DFT results

HSE03+SOC run on InHfSc2 [P4/mmm, tetragonal], (110) surface plane, 4.6 Å thick layer (remark: doubtful: it includes the strain energy of another functional's geometry) finished: E_surf = 1.19 J m-2
HSE12s run on PdTeSe [P21/m, monoclinic], (010) surface plane, 5.9 Å thick layer (remark: doubtful: it includes the strain energy of another functional's geometry) finished: E_surf = 0.63 J m-2